| compound | case | theory | remark | net Rh growth per cycle (200 °C) [atoms/nm²] |
|---|---|---|---|---|
| rhodium thermal ALD on Rh(111), metal precursor [RhCl(CO)2]2, co-reactant H2O2 | doses: 10 Pa for 2 s then 100 Pa for 10 s, with 5 s purges | a mean-field microkinetic model on r2SCAN+rVV10//rev-vdW-DF2 (worse than guessing on published processes) | this model missed its lab check; the model has no sink for the precursor's carbon, so any that stays limits growth; the slab's lower magnetic state isn't used; self-limited growth; growth may be false, as it's under a layer whose volatility is assumed | 1.4 |